bixbyite In2O3 [Ia-3], Ge on In's site next to interstitial F, charge +1, spin 1/2, on the In site with 6 O at a mean 2.18 Å, about C1 symmetry, nucleus: In with 6 O at 2.12 to 2.28 Å, 3.55 Å from the atom with the most spin by PBEsol on HSE06 geometries (remark: a lower, rearranged state exists) => NQCC of ¹¹⁵In 141 MHz, site spin magnetisation (Voronoi-cell integration) -0.002 electrons